With LAK ΔSCF on r2SCAN geometries, we obtain for an O atom (neighbours Ga at 1.84 Å (which has 4 O), Ga at 1.86 Å (4 O), In at 2.19 Å (5 O)) in a-InGaZnO₄ (cooling rate 3 K/ps) (defect-free, quenched sample 2) (remark: not checked against measurements; a learned potential made the glass) an O 1s chemical shift in binding energy, referenced to the average of all O sites in the defect-free film of 0.40 eV.